With DD-RSH-CAM, we obtain for Re on Li's site in ferroelectric LiNbO3 [R3c] a d_min(Re–O), q = +6 of 1.76 Å, a Re displacement from the ideal lattice site, charge state +6 of 0.15 Å, a d_min(Re–O), q = +5 of 1.75 Å, a Re displacement from the ideal lattice site, charge state +5 of 0.16 Å, a d_min(Re–O), q = +4 of 1.85 Å and a Re displacement from the ideal lattice site, charge state +4 of 0.18 Å.